Calculated properties

With DFT (PBEsol), we obtain for Ru₅Ni in P-6m2 (at the lattice parameters of Ru₅Pt) a resistivity from phonons at 300 K (in the basal plane) of 11.33 μΩ cm, a resistivity from phonons at 300 K (along c) of 17.42 μΩ cm, an electron-phonon coupling constant λ of 0.465 and an electrons' mean free path at 300 K of 5.062 nm.